DFT results

Compound, Case, Functional, Work function with the adsorbate [eV]
0.25 ML O(hcp)/Ru(0001)-(2×2), "intact adsorbed HNEt2, at a coverage of 0.99/nm²", r2SCAN on r2SCAN+rVV10 geometries, 4.13